Calculated properties

Q: What does r²SCAN with HSE06 band edges give for S vacancy in Mg5Se4S (Immm) (in the growth that favours it most) (remark: further charges may be stable)?
A: The formation energy in the +2 charge state with the Fermi level at the valence band maximum is -2.65 eV, the formation energy in the +1 charge state with the Fermi level at the valence band maximum is -0.67 eV and the formation energy in the 0 charge state with the Fermi level at the valence band maximum is 1.55 eV.

Q: What does r²SCAN+rVV10 with HSE06 band edges give for interstitial hydrogen (H_i) in CsAs2Se3 (Pnma) (at the defect's most favorable μ limit)?
A: The formation energy in the +1 charge state with the Fermi level at the valence band maximum is 0.44 eV and the formation energy in the -1 charge state with the Fermi level at the valence band maximum is 2.28 eV.

Task: estimate the r²SCAN+rVV10 with HSE06 band edges result for Zr vacancy in Ba2ZrS4 (I4/mmm) (in the growth that favours it most) (remark: The perfect crystal gains by a distortion that a defect or a carrier set off in another calculation, so it is probably unstable at 0 K, and these numbers are for the undistorted form).
Answer: formation energy in the +2 charge state with the Fermi level at the valence band maximum -0.13 eV, formation energy in the 0 charge state with the Fermi level at the valence band maximum 2.04 eV, formation energy in the -1 charge state with the Fermi level at the valence band maximum 3.92 eV, formation energy in the -2 charge state with the Fermi level at the valence band maximum 4.86 eV, formation energy in the -3 charge state with the Fermi level at the valence band maximum 6.59 eV and formation energy in the -4 charge state with the Fermi level at the valence band maximum 7.81 eV

Task: estimate the r²SCAN with HSE06 band edges result for interstitial hydrogen (H_i) in CrVO4-type InPO4 (at the defect's most favorable μ limit) (remark: further charges may be stable).
Answer: formation energy in the +1 charge state with the Fermi level at the valence band maximum -2.09 eV, formation energy in the 0 charge state with the Fermi level at the valence band maximum 1.94 eV and formation energy in the -1 charge state with the Fermi level at the valence band maximum 6.91 eV